According to r2SCAN and r2SCAN+rVV10, Cd4SeTe3 (space group P-43m) (remark: signs depend on the cell's orientation) has an electro-optic tensor element r41 of 5.12 pm/V.
At the DFT (r2SCAN) level, AgF11PdTi2 (space group C2/m) (remark: has imaginary modes; without LO-TO splitting) shows a top zone-centre optical mode of 655 cm⁻¹.